[r2SCAN ΔSCF on HSE06 geometries] a-Al₂O₃-coated a-In₃GaZn₂O₈, O atom (bonded to 3 Al at 1.76 to 1.91 Å; 2.7 Å from the defect's centre; 4.2 Å into the amorphous Al2O3 from the interface) at an O vacancy with added F (charge +1; 1.8 Å into the amorphous Al2O3 from the interface) in a stack (remark: atoms' shifts narrowly missed their lab check; one small model of the interface; includes a wider rearrangement of the stack): ΔBE(O 1s) vs. the interior mean of defect-free amorphous Al₂O₃ = 0.67 eV
[r2SCAN ΔSCF on HSE06 geometries] a-HfO₂-coated a-SiO₂, added O atom (bonded to 1 O at 1.44 Å, 1 Si at 1.74 Å and 1 Hf at 2.18 Å; 0.3 Å into the amorphous HfO2 from the interface) at interstitial O (charge 0; 0.3 Å into the amorphous HfO2 from the interface) in a stack (remark: atoms' shifts narrowly missed their lab check; one small model of the interface; a lower structure may be missing): ΔBE(O 1s) vs. the interior mean of defect-free amorphous HfO₂ = 3.28 eV
[PBEsol ΔSCF on HSE06 geometries] amorphous Al2O3 on amorphous InGaZn4O7, O atom (bonded to 1 H at 0.96 Å, 1 Zn at 1.92 Å and 1 In at 2.19 Å; bonded to the added H; 5.9 Å into the amorphous InGaZn4O7 from the interface) at Sn on Zn's site with added H (charge +1; 6.2 Å into the amorphous InGaZn4O7 from the interface) in a stack (remark: atoms' shifts narrowly missed their lab check; one small model of the interface; includes a wider rearrangement of the stack): ΔBE(O 1s) vs. the interior mean of defect-free amorphous InGaZn₄O₇ = 1.55 eV, O 1s binding energy shift due to initial-state effects, relative to the line averaged over the interior of the amorphous InGaZn₄O₇ before the defect is introduced = 0.66 eV, ΔBE(O 1s), final-state component, w.r.t. avg. BE inside defect-free a-InGaZn₄O₇ = 0.89 eV
[RPBE ΔSCF on r2SCAN+rVV10 geometries] adsorbate-free Pt (111) facet, O atom (bonded to 3 Pt of the surface) of the adsorbed product of the step OH* → O* + H* (earlier: OH is adsorbed alone), coverage 0.94 per nm² (remark: not checked against measurements; the program warned about the relaxation's electronic state; the product may have lower forms): EB(O 1s) + Φ(adsorbate-free surface) − EB(O 1s of O bonded to 2 H in gas-phase H₂O) = -4.32 eV
[HSE06 ΔSCF on r2SCAN geometries] amorphous indium gallium oxide with an atomic In:Ga ratio of 1:5, O atom (neighbours Ga at 1.88 Å (which has 4 O), Ga at 1.93 Å (5 O), Ga at 1.95 Å (5 O); 2.73 Å from the defect) at an O vacancy holding two H (charge 0; as two H on metals; the missing O was bonded to 1 In and 2 Ga; nearest metals Ga at 1.6 Å, Ga at 2.1 Å, In at 2.4 Å, Ga at 3.2 Å and Ga at 3.6 Å) (remark: not checked against measurements; a learned potential made the glass): EB(O 1s) − ⟨EB(O 1s, defect-free film)⟩ = -0.71 eV
[HSE06 ΔSCF] Al₂O₃/Si(001), O atom (bonded to 1 Si at 1.58 Å and 1 Al at 1.77 Å with an angle of 148°; 3.0 Å from the defect's centre; 0.2 Å into the amorphous Al2O3 from the interface) at a Si dangling bond (backed by two Si and one O) with P in place of the Si (charge -2; 0.5 Å into the Si from the interface) in a stack (remark: atoms' shifts narrowly missed their lab check; one small model of the interface; includes a wider rearrangement of the stack; the defect has rebonded away from its first site): ΔBE(O 1s) vs. the interior mean of defect-free amorphous Al₂O₃ = -2.46 eV
[LAK ΔSCF on r2SCAN geometries] amorphous InGaZnO_x (In/Ga/Zn molar ratio 2/1/3), O atom (neighbours Zn at 1.85 Å (which has 3 O), Zn at 1.93 Å (4 O), In at 2.07 Å (5 O); 3.37 Å from the defect) at an O vacancy (charge +2; the missing O was bonded to 1 Ga and 3 Zn; nearest metals Zn at 2.3 Å, Zn at 2.4 Å, Zn at 2.6 Å, Ga at 3.0 Å and Zn at 3.4 Å) (remark: not checked against measurements; a learned potential made the glass; without the cell's charged background, about 0.2 eV higher per unit of positive charge): EB(O 1s) − ⟨EB(O 1s, defect-free film)⟩ = 0.36 eV
[HSE06 ΔSCF] a-HfO₂-coated a-InGa₃Zn₂O₈, O atom (bonded to 1 Ga at 1.96 Å, 1 Hf at 2.02 Å and 2 Zn at 2.11 to 2.14 Å; 5.0 Å from the defect's centre; 0.3 Å into the amorphous InGa3Zn2O8 from the interface) at an O vacancy (charge +2; 1.1 Å into the amorphous HfO2 from the interface) in a stack (remark: atoms' shifts narrowly missed their lab check; one small model of the interface; includes a wider rearrangement of the stack): ΔBE(O 1s) vs. the interior mean of defect-free amorphous InGa₃Zn₂O₈ = 0.63 eV
[RPBE ΔSCF on r2SCAN+rVV10 geometries] adsorbate-free Co (0001) facet, O atom (bonded to 3 Co of the surface) of the adsorbed product of the step OH* → O* + H* (earlier: OH is adsorbed alone), coverage 1.19 per nm² (remark: not checked against measurements; the product may have lower forms): EB(O 1s) + Φ(adsorbate-free surface) − EB(O 1s of O bonded to 2 H in gas-phase H₂O) = -5.71 eV
[LAK ΔSCF on r2SCAN geometries] amorphous In-Ga oxide (In:Ga = 1:1), O atom (neighbours Ga at 1.89 Å (which has 4 O), Ga at 1.92 Å (4 O), Ga at 1.97 Å (5 O); 2.43 Å from the defect) at an O vacancy holding one H (charge +1; as H on metal; the missing O was bonded to 3 Ga; nearest metals Ga at 1.7 Å, Ga at 2.0 Å, Ga at 2.3 Å, Ga at 3.3 Å and In at 3.5 Å) (remark: not checked against measurements; a learned potential made the glass; without the cell's charged background, about 0.2 eV higher per unit of positive charge): EB(O 1s) − ⟨EB(O 1s, defect-free film)⟩ = 1.06 eV
[r2SCAN ΔSCF] TiN(111)/o-Hf₀.₅Zr₀.₅O₂/TiN(111) heterostructure with extra O at an areal density of 5.6 nm⁻², O atom (bonded to 1 Hf at 2.10 Å, 2 Zr at 2.10 to 2.19 Å and 1 Mg at 2.11 Å; bonded to the added Mg; 3.8 Å into the orthorhombic Hf0.5Zr0.5O2 from the electrode's outer plane that the polarization points towards) at Mg on Hf's site (3.0 Å into the orthorhombic Hf0.5Zr0.5O2 from the electrode's outer plane that the polarization points towards) in a stack (remark: atoms' shifts narrowly missed their lab check; one small model of the interface; the oxide has a head-to-head domain wall; the shift's zero is unsure by a few tenths of an eV): O 1s binding-energy shift relative to the defect-free orthorhombic Hf₀.₅Zr₀.₅O₂ mean line, 3–5.5 Å from the metal interface = -0.14 eV
[r2SCAN ΔSCF on HSE06 geometries] HfO₂/SiO₂ gate stack on Si(110), O atom (bonded to 3 Hf at 2.02 to 2.29 Å; 2.5 Å from the defect's centre; 4.5 Å into the amorphous HfO2 from the SiO2/HfO2 interface nearest the channel's lower face) at an O vacancy (charge 0; 4.8 Å into the amorphous HfO2 from the SiO2/HfO2 interface nearest the channel's upper face) in a stack (remark: atoms' shifts narrowly missed their lab check; one small model of the interface; includes this model's interface dipole): ΔEB(O 1s) relative to the average inside the defect-free amorphous SiO₂ on the upper channel surface = -1.62 eV
[HSE06 ΔSCF on r2SCAN+rVV10 geometries] clean (0001) surface of hexagonal La₂O₃, O atom (bonded to H and C, and to La of the surface) of intact adsorbed acetic acid, coverage 0.83 per nm² (remark: not checked against measurements; at best metastable, as a reacted form is lower; a little less sure, as it converged slowly): XPS chemical shift of O 1s vs. O bonded to H and C in the free AcOH molecule = -3.16 eV
[RPBE ΔSCF on r2SCAN+rVV10 geometries] TiN(111) slab capped by a complete layer of NH in place of the next N plane, O atom (bonded to Ru, and to Ti of the surface; one of 2 alike) of intact adsorbed RuO4, coverage 1.08 per nm² (remark: not checked against measurements; an idealized termination; a bond of the surface opens): O 1s binding energy shift relative to O bonded to Ru in gas-phase RuO₄ (work function of the adsorbate-free surface added) = -7.13 eV
[HSE06 ΔSCF on r2SCAN+rVV10 geometries] amorphous InGaZnO₄ surface at a coverage of 6.9 OH per nm², O atom (in a molecule with no bond to the surface; bonded to C; one of 6 alike) of intact adsorbed Mo(CO)6, coverage 0.86 per nm² (remark: not checked against measurements; one small patch, and a learned potential made the glass; the surface is metastable, as it has a lower form): shift in O 1s binding energy from O bonded to C in gaseous hexacarbonylmolybdenum = -1.05 eV
[HSE06 ΔSCF on r2SCAN geometries] alpha-Al₂O₃ in R3̄c, substitutional La impurity at the Al site paired with a substitutional Zn impurity at the Al site (LaAl–ZnAl), charge -1, atom: O with 2 Al at 1.78 to 1.88 Å, 1 Zn at 2.07 Å and 1 La at 2.12 Å, 2.1 Å from the defect (remark: such values missed their lab check): O 1s BE shift vs. pristine crystal = -1.48 eV
[HSE06 ΔSCF on r2SCAN geometries] amorphous InGaZnO_x (In/Ga/Zn molar ratio 2/1/1), O atom (neighbours In at 2.08 Å (which has 5 O), In at 2.10 Å (4 O), In at 2.27 Å (4 O), In at 2.30 Å (5 O); 2.69 Å from the defect) at an O vacancy (charge 0; the missing O was bonded to 3 In and 1 Zn; nearest metals Zn at 1.5 Å, In at 2.1 Å, In at 2.1 Å, In at 2.6 Å and In at 3.5 Å) (remark: not checked against measurements; a learned potential made the glass; it may ionize in a larger cell): EB(O 1s) − ⟨EB(O 1s, defect-free film)⟩ = 0.36 eV
[r2SCAN ΔSCF on HSE06 geometries] amorphous HfO2 on amorphous InGaZnO4, O atom (bonded to 1 H at 0.97 Å and 3 Hf at 2.21 to 2.41 Å; bonded to the added H; 2.9 Å into the amorphous HfO2 from the interface) at interstitial H (charge +1; 3.3 Å into the amorphous HfO2 from the interface) in a stack (remark: atoms' shifts narrowly missed their lab check; one small model of the interface): change in the same atom's O 1s binding energy on introducing the defect = 2.20 eV
[r2SCAN ΔSCF] amorphous gallium zinc oxide with an atomic Ga:Zn ratio of 1:1, O atom (neighbours Ga at 1.84 Å (which has 4 O), Zn at 1.99 Å (5 O), Zn at 2.05 Å (4 O), Zn at 2.11 Å (4 O)), defect-free, quenched sample 7 (remark: not checked against measurements; a learned potential made the glass): EB(O 1s) − ⟨EB(O 1s, defect-free film)⟩ = -0.17 eV
[r2SCAN ΔSCF on HSE06 geometries] amorphous Al2O3 on β-Ga2O3(-201), O atom (bonded to 1 H at 0.96 Å and 3 Ga at 1.95 to 2.22 Å; bonded to the added H; 3.2 Å into the β-Ga2O3 from the interface) at interstitial H (charge +1; 4.0 Å into the β-Ga2O3 from the interface) in a stack (remark: atoms' shifts narrowly missed their lab check; one small model of the interface; the glass has partly ordered): O 1s core-level binding-energy shift vs. the mean line in undefected β-Ga₂O₃ = 2.30 eV
[PBEsol ΔSCF on r2SCAN+rVV10 geometries] α-cristobalite SiO₂(101) with 4.9 Si-H sites per nm², O atom (in HO2; bonded to O, and to Si of the surface) of reacted O3 (split into OH (with H from the slab, on Si) and HO2 (with H from the slab, on Si)), coverage 0.61 per nm² (remark: not checked against measurements; other products may be lower; less sure, as electrons probably drifted into a level that the hole pulls down): O 1s core-level shift (CLS) from O bonded to O in the free O₃ molecule = -2.89 eV
[HSE06 ΔSCF] amorphous SiO2 on amorphous InGaZnO4, O atom (bonded to 1 Zn at 1.99 Å and 2 In at 2.04 Å; 3.5 Å from the defect's centre; 1.2 Å into the amorphous InGaZnO4 from the interface) at an O vacancy with added H (charge +1; 1.3 Å into the amorphous SiO2 from the interface) in a stack (remark: atoms' shifts narrowly missed their lab check; one small model of the interface; includes a wider rearrangement of the stack; atoms move off their sites; the passivant doesn't stay bonded at the defect; a lower structure may be missing): ΔBE(O 1s) vs. the interior mean of defect-free amorphous InGaZnO₄ = -0.06 eV
[LAK ΔSCF on r2SCAN geometries] amorphous In-Ga-Zn oxide (In:Ga:Zn = 2:3:1), O atom (of those within 4 Å) whose 1s level changes most at an O vacancy holding one H (charge -1; with two electrons trapped on metals) (remark: not checked against measurements; a learned potential made the glass; without the cell's charged background, about 0.2 eV higher per unit of positive charge; some sites may ionize in a larger cell; some sites aren't minima in HSE06; some sites include a lasting rearrangement of the glass; most sites are probably less stable than at charge +1): average O 1s binding energy shift of 30 sites with respect to the O average in the defect-free film = -0.32 eV, lowest O 1s core-level shift among 30 sites, relative to the mean O 1s binding energy of the defect-free film = -1.27 eV, XPS binding-energy shift of O 1s from the oxygen average in the defect-free film (highest value among 30 sites) = 0.83 eV, mean O 1s binding-energy shift of the 4 sites coordinated by 2 In and 1 Ga, referenced to the mean for O in the defect-free film = -0.35 eV, mean O 1s binding-energy shift of the 3 sites coordinated by 2 In and 2 Ga, referenced to the mean for O in the defect-free film = 0.30 eV, O 1s core-level shift (CLS) averaged over the 6 sites with 2 In, 1 Ga and 1 Zn as bonded neighbours, referenced to the mean O binding energy in the defect-free film = -0.34 eV
[PBEsol ΔSCF on r2SCAN geometries] monoclinic HfO2 in P21/c, Ta on Hf's site next to interstitial H, charge 0, atom: O with 1 Ta at 1.97 Å and 2 Hf at 2.09 to 2.18 Å, 2.0 Å from the defect (remark: such values missed their lab check): O 1s binding energy shift with respect to the corresponding site in the pristine bulk = 0.33 eV, O 1s core-level binding energy shift relative to the average over O sites in the perfect crystal = 0.09 eV
[PBEsol ΔSCF on HSE06 geometries] Al₂O₃ on (0001) 4H-SiC, O atom (bonded to 4 Al at 1.77 to 2.14 Å; 2.0 Å from the defect's centre; 2.6 Å into the amorphous Al2O3 from the interface at the C face (000-1) of 4H-SiC) at an O vacancy (charge 0; 2.1 Å into the amorphous Al2O3 from the interface at the C face (000-1) of 4H-SiC) in a stack (remark: atoms' shifts narrowly missed their lab check; one small model of the interface): ΔBE(O 1s) vs. the interior mean of defect-free amorphous Al₂O₃ = 0.04 eV, O 1s binding energy shift due to initial-state effects, relative to the line averaged over the interior of the amorphous Al₂O₃ before the defect is introduced = 0.52 eV, ΔBE(O 1s), final-state component, w.r.t. avg. BE inside defect-free a-Al₂O₃ = -0.48 eV
[r2SCAN ΔSCF on HSE06 geometries] a-Al₂O₃-coated a-InGaZnO₄, O atom (bonded to 1 H at 0.96 Å, 1 In at 2.14 Å and 1 Zn at 2.26 Å; bonded to the added H; 4.7 Å into the amorphous InGaZnO4 from the interface) at C on O's site with added H (charge +5; 2.7 Å into the amorphous InGaZnO4 from the interface) in a stack (remark: atoms' shifts narrowly missed their lab check; one small model of the interface; includes a wider rearrangement of the stack; atoms move off their sites): change in the same atom's O 1s binding energy on introducing the defect = 2.25 eV
[PBEsol ΔSCF on r2SCAN geometries] a-SiO₂ between two Ru(0001) contacts (1.1 extra O/nm²), O atom (bonded to 1 Si at 1.60 Å and 1 Ti at 1.85 Å with an angle of 140°; bonded to the added Ti; 3.4 Å into the amorphous SiO2 from the electrode's outer plane) at Ti on Si's site (2.6 Å into the amorphous SiO2 from the electrode's outer plane) in a stack (remark: atoms' shifts narrowly missed their lab check; one small model of the interface; the shift's zero is unsure by a few tenths of an eV): O 1s CLS vs. the mean BE 3–5.5 Å from the metal in defect-free a-SiO₂ = -1.39 eV, frozen-orbital (initial-state) contribution to the O 1s BE shift relative to the mean line of defect-free amorphous SiO₂ at 3–5.5 Å from the metal = -0.58 eV, screening part of the O 1s XPS chemical shift, measured from the mean line position 3–5.5 Å away from the metal in amorphous SiO₂ with the defect absent = -0.81 eV
[HSE06 ΔSCF on r2SCAN geometries] amorphous InGaZnO_x (In/Ga/Zn molar ratio 1/4/1), O atom (of a hydroxyl; neighbours In at 2.11 Å (which has 5 O), In at 2.17 Å (5 O); H at 0.974 Å; 0.97 Å from the defect) at interstitial H (charge -1; as a hydroxyl; nearest metals Ga at 2.5 Å, In at 2.7 Å, In at 2.8 Å, In at 3.2 Å and Ga at 3.2 Å) (remark: a learned potential made the glass; metals trap two of the electrons, and in HSE06 such forms are almost never as stable as charge +1; without the cell's charged background, about 0.2 eV higher per unit of positive charge): EB(O 1s) − ⟨EB(O 1s, defect-free film)⟩ = 0.61 eV
[PBEsol ΔSCF on r2SCAN+rVV10 geometries] clean (001) face of TiSi₂ in the C54 structure, O atom (in C3CoO3; bonded to C, and to Ti of the surface; O-C 1.23 Å, O-surface Ti 2.11 Å) of reacted Co(CO)3(NO) (split into C3CoO3 (on Si and Ti), N (on Si and Ti) and O (on Si and Ti)), coverage 0.64 per nm² (remark: not checked against measurements; the thin slab distorts; the surface is metastable, as it has a lower form; other products may be lower): O 1s binding energy shift relative to O bonded to C in gas-phase Co(CO)₃(NO) (work function of the adsorbate-free surface added) = -4.24 eV
[LAK ΔSCF on r2SCAN geometries] amorphous gallium zinc oxide with an atomic Ga:Zn ratio of 1:5, O atom (neighbours Ga at 1.85 Å (which has 4 O), Zn at 1.91 Å (4 O), Zn at 2.04 Å (4 O), Zn at 2.09 Å (4 O)), defect-free, quenched sample 5 (remark: not checked against measurements; a learned potential made the glass): EB(O 1s) − ⟨EB(O 1s, defect-free film)⟩ = 0.41 eV
[HSE06 ΔSCF on r2SCAN geometries] amorphous indium zinc oxide with an atomic In:Zn ratio of 1:5, O atom (neighbours Zn at 2.00 Å (which has 5 O), Zn at 2.01 Å (4 O), Zn at 2.11 Å (5 O), Zn at 2.12 Å (4 O), In at 2.24 Å (6 O); 3.9 Å from the defect) at interstitial H (charge -1; as H on metal; nearest metals Zn at 1.6 Å, Zn at 1.7 Å, Zn at 2.9 Å, Zn at 3.2 Å and Zn at 3.2 Å) (remark: not checked against measurements; a learned potential made the glass; usually not the lowest form at this charge; includes a lasting rearrangement of the glass; without the cell's charged background, about 0.2 eV higher per unit of positive charge): EB(O 1s) − ⟨EB(O 1s, defect-free film)⟩ = -0.17 eV
[PBEsol ΔSCF on HSE06 geometries] HfO₂ with an interfacial layer of SiO₂ on Si₀.₇₅Ge₀.₂₅(001) strained to match silicon, O atom (bonded to 2 Si at 1.59 to 1.66 Å with an angle of 150°; 2.5 Å from the defect's centre; 1.0 Å into the amorphous SiO2 from the Si0.75Ge0.25/SiO2 interface at the channel's upper face) at an O vacancy with added F (charge -1; 0.6 Å into the amorphous SiO2 from the Si0.75Ge0.25/SiO2 interface at the channel's upper face) in a stack (remark: atoms' shifts narrowly missed their lab check; one small model of the interface; the alloy is an ordered stand-in): change in the same atom's O 1s binding energy on introducing the defect = -0.41 eV, initial-state part of the defect-induced O 1s BE shift (same atom, with vs. without the defect) = -0.26 eV, O 1s chemical shift due to final-state effects, relative to the same atom in the defect-free system = -0.15 eV